* Ge1 Si7 Sn4 [Cm, No. 8], ε_[010] = -1%, uniaxial: r2SCAN+rVV10 near-Fermi-level density of states (DOS, window half-width ≈ 0.4 eV) 0.123 states/eV per atom
* Hf2Si [I4/mcm]: TPSS near-Fermi-level density of states (DOS, window half-width ≈ 0.2 eV) 0.397 states/eV per atom
* TiWO5 [I4mm], at 10 GPa: DFT (PBE) (remark: doubtful) d_min(O–first shell) 1.782 angstrom
* VMoC2 [P4/mmm], on the lattice of VNbC2: PET-MAD-S 1.6 (machine-learned potential) G_H 123.4 GPa, Hill-averaged Young's modulus 313.6 GPa, C11 363.6 GPa, C12 190.1 GPa, C13 119.1 GPa, C33 474.5 GPa
* Co6 Fe1 Pt7 [P4/mmm, No. 123]: PET-OMat-S (machine-learned potential) volume 14 Å³/atom
* As1 In1 Pt5 [P4/mmm, No. 123], lattice fixed to that of Pt5InSi: DFT (PBE) min. optical phonon freq. at Γ (imag. as negative) 68.48 cm^-1
* Bi4 Pt1 [P4/nbm, No. 125], +5.4% [110]/[001] shear strain: PET-OMat-S (machine-learned potential) E(ε) − E(0) 2.172 meV/atom, stress in shear 0.466 GPa
* ordered AlP0.75As0.25 [P-4m2, No. 115]: DFT (PBE) min. optical phonon freq. at Γ (imag. as negative) 96.31 cm^-1, direction-averaged optical dielectric constant 8.467, directionally averaged long-wavelength refractive index 2.910
* ordered Mg0.5Zn0.5O [P3m1, No. 156], P = 3 GPa: SevenNet-l3i5 (machine-learned potential) volume 12 Å³/atom
* S6 Sn1 Ta2 [C2/m, No. 12]: DFT-LDA near-Fermi-level density of states (DOS, window half-width ≈ 0.2 eV) 0.229 states/eV per atom
* A7 elemental antimony, P = 1.5 GPa: DFT (PBEsol) a-axis lattice constant 4.298 angstrom, cell parameter along the c axis 10.87 angstrom, ρ 6.979 g/cm3, mean NN distance 2.920 angstrom, d_min(Sb–first shell) 2.920 angstrom, longest Sb bond length in the first coordination shell 3.239 angstrom [experiment: Sb (trigonal, R-3m) at ambient pressure: a = 4.31 Å; Sb (α (rhombohedral), R-3m) at ambient pressure: density 6.697 g/cm³ (299 K)]
* mercuric phosphide [Pn-3m, No. 224]: HSE06 hybrid DFT calculated energy band gap 0.0 eV
* ordered TlCl0.5I0.5 [P4/mmm, No. 123]: r2SCAN meta-GGA volume 39 Å³/atom
* WMoN2 [P3m1]: DFT (PBEsol) near-Fermi-level density of states (DOS, window half-width ≈ 0.2 eV) 0.645 states/eV per atom
* Nb1 Sn2 [Fddd, No. 70], ε_[001] = -1.2%, uniaxial: vdW-DF2 near-Fermi-level density of states (DOS, window half-width ≈ 0.4 eV) 0.523 states/eV per atom
* Ba1 Bi1 Na1 O6 Zr1 [P4/nmm, No. 129]: r2SCAN meta-GGA (remark: doubtful) electron effective mass 0.38 m0
* Cd4 Ir1 Sr1 [Pmma, No. 51]: PET-MAD-S 1.6 (machine-learned potential) G_H 18.94 GPa, Hill-averaged Young's modulus 50.58 GPa
* Ir1 Pt3 Si4 [Pm, No. 6]: r2SCAN meta-GGA (remark: doubtful: it includes the strain energy of another functional's geometry) ΔH_f -0.7 eV atom⁻¹
* VSnSe4 [P2/m], -1.5% uniaxial strain along [010]: rVV10 a-axis lattice constant 5.918 angstrom, length of lattice vector b 3.568 angstrom, cell parameter along the c axis 6.854 angstrom, ρ 5.580 g/cm3, mean NN distance 2.580 angstrom, d_min(V–first shell) 2.529 angstrom
* Al2 Ga1 In1 N12 Sc8 [P-1, No. 2], biaxially strained by -4.5% in the (001) plane, cell otherwise fixed: DFT (PBE) calculated energy band gap 0.6 eV
* Hg6 S1 Se5 [R3, No. 146]: r2SCAN+D3(BJ) volume 28 Å³/atom
* CuAu-ordered In0.5Ga0.5Sb [P-4m2, No. 115]: DFT-LDA min. optical phonon freq. at Γ (imag. as negative) 44.06 cm^-1
* Al1 Pt1 Ru1 Ti1 [P4mm, No. 99]: SevenNet-l3i5 (machine-learned potential) B_0 241 GPa
* cubic cadmium difluoride, lattice fixed to that of CaF2: DFT (PBEsol) static dielectric constant κ 9 [experiment: unstrained CdF2 (Fm-3m): static permittivity 8.33 (300 K, 100 kHz to 10 MHz)]
* Ba1 Bi1 Cl8 La1 [C2, No. 5], ε_[010] = +1%, uniaxial: DFT (PBEsol) calculated direct gap E_g,dir 3.110 eV
* Ag2CO3 [P21/m], +4.5% biaxial strain in the (100) plane: r2SCAN meta-GGA E(ε) − E(0) 16.67 meV/atom, mean in-plane normal stress in the tension-positive convention 4.626 GPa
* Hf2Zr3S7Se3 [P3m1], -1.5% biaxial strain in the (0001) plane: rev-vdW-DF2 volume 23 Å³/atom
* ordered W0.5Mo0.5Se2, isolated sheet, lattice fixed to that of WMoS4: rSCAN CBM depth below vacuum 3.8 eV
* Co2 Fe3 Pt1 [P-3m1, No. 164]: DFT (PBEsol) near-Fermi-level density of states (DOS, window half-width ≈ 0.2 eV) 1.054 states/eV per atom, spin polarization around the Fermi energy -73.27 %, maximum atom-resolved spin moment 2.742 μB
* Si8C5Ge3 [Pm]: TPSS (remark: doubtful: it includes the strain energy of another functional's geometry) ΔH_f 0.3 eV atom⁻¹
* WMoS4, sheet: r2SCAN+rVV10 IP 6.1 eV
* Cd2 Zr1 [I4/mmm, No. 139], biaxial ε_∥ = -3%, (001) plane: DFT (PBEsol) min. optical phonon freq. at Γ (imag. as negative) 88.97 cm^-1